SnSi2Ge [Cm] by GFN1-xTB (tight binding) -> highest phonon frequency at q = 0 for the cell used in the calculation 437.7 1/cm, formation energy referenced to the Cm phases of SnSi₃ and SnGe₃ -91.21 meV per atom